| Crystal | Case | Theory | Quadrupolar coupling constant CQ of ¹¹⁵In [MHz] | ∫(ρ↑ − ρ↓) dV over the atom's Voronoi cell [electrons] |
|---|---|---|---|---|
| bixbyite In2O3 | Tc_In, charge +2, spin 1, on the In site with 6 O at a mean 2.19 Å, about C2 symmetry, nucleus: In with 6 O at 2.12 to 2.36 Å, 3.87 Å from the atom with the most spin, mean of 2 alike | r2SCAN on HSE06 geometries | 224 | 0.003 |